Calculated properties

[DFT (r2SCAN)] amorphous In-Ga-Zn oxide (In:Ga:Zn = 4:1:1), O atom (bonded to 2 In and 2 Zn; 3.49 Å from the defect) at an O vacancy holding one H (charge +1; as H on metal; the missing O was bonded to 4 In; nearest metals In at 2.0 Å, In at 2.1 Å, In at 2.2 Å, In at 2.8 Å and In at 3.7 Å) (remark: not checked against measurements; a learned potential made the glass; without the cell's charged background, about 0.2 eV higher per unit of positive charge; with the core hole its sign may differ): initial-state O 1s core-level shift (CLS) from the mean O binding energy in the defect-free film = 0.34 eV, initial-state O 1s core-level binding energy shift relative to the same atom in the defect-free structure = 0.18 eV
[DFT (r2SCAN)] TiSi2 (Fddd), La on Si's site (remark: not checked against measurements; may not be converged with the cell's size): solution energy of La relative to bulk La and bulk Si = 3.15 eV
[HSE06 on r2SCAN geometries] a-Ga2O3, O atom (bonded to 3 Ga; 3.48 Å from the defect) at interstitial H (charge -1; as a hydroxyl; nearest metals Ga at 2.5 Å, Ga at 2.6 Å, Ga at 2.6 Å, Ga at 2.7 Å and Ga at 3.0 Å) (remark: such values missed their lab check; a learned potential made the glass; metals trap two of the electrons, and in HSE06 such forms are almost never as stable as charge +1): ¹⁷O quadrupole coupling constant (C_Q) = 5.94 MHz
[PBEsol ΔSCF on r2SCAN+rVV10 geometries] amorphous Si3N4 with 4.3 NH2 and 4.3 NH per nm², C atom (in C2H4O; bonded to 3 H and C) of reacted MeCHO (inserted into a surface Si-N bond), coverage 0.86 per nm² (remark: not checked against measurements; one small patch, and a learned potential made the glass; the surface is metastable, as it has a lower form; other products may be lower): core-level C 1s binding-energy shift (relative to C bonded to 3 H and C in gaseous MeCHO) = -2.25 eV